Computed values

DFT (PBEsol) gives HfZrO4 (Cmmm) a theoretical smallest direct gap of 3.661 eV.

PET-OMat-S (machine-learned potential) predicts that Co₈IrTa₂Ti (#8) (remark: without LO-TO splitting) has a highest zone-center phonon frequency of 276 cm⁻¹.

rev-vdW-DF2 predicts that MoWSeTe₃ (#156) ((0001) biaxial strain, ε = -2.4%) has an energy relative to the unstrained cell of 15.47 meV/atom and a mean in-plane stress, positive in tension of -4.395 GPa.

AM05 predicts that SnRh (#194) has a density of states at the Fermi level of 0.346 states/eV per atom and a mean Fermi velocity of 8.261 10⁵ m/s.

DFT-LDA gives GeZr₂TiO₈ (#25) (lattice parameters set to HfZr₂TiO₈ values) a mean distance to the nearest neighbour of 1.948 Å and a mean distance from the Ge site to its 8 nearest neighbours of 2.192 Å.

DFT (PBEsol) gives ZrRuSi2 (Pmn21) a density of states within about 0.2 eV of the Fermi level of 0.514 states/eV per atom.

PBE+D3(BJ) predicts that Sb₂Te₂ClI (#156) (remark: without LO-TO splitting) has a highest zone-center phonon frequency of 201 cm⁻¹.

HSEsol gives a two-dimensional structure of SnTiF₈ a theoretical smallest direct gap of 6.062 eV.

HSE06+D3(BJ) gives GeSi₃O₈ (#65) a theoretical smallest direct gap of 5.587 eV.

r2SCAN meta-GGA predicts that Co₃Ru₃WTa (#99) ((001) biaxial strain, ε = -0.75%) has a strain normal to the (001) plane of 0.800 %.

PET-OMAD-S (machine-learned potential) gives GeSi₇C₈ (#156) an elastic constant C44 of 144.2 GPa.

PET-OMat-S (machine-learned potential) gives Sn₂GeSi (#115) ((001) biaxial strain, ε = -1%) a lowest optical phonon at the zone centre (negative if imaginary) of 53.99 cm⁻¹.